Calculated properties

| Formula | Space group | System | Functional | Density of states within about 0.4 eV of the Fermi level [states/eV per atom] |
|---|---|---|---|---|
| Si₃Y₅ | P6₃/mcm | Na replacing Si, substituted fraction x = 1/12 | PBEsol | 0.768 |
| LaTiPO | P4/nmm | As substituting for P, 1 in 8 | PBEsol | 0.512 |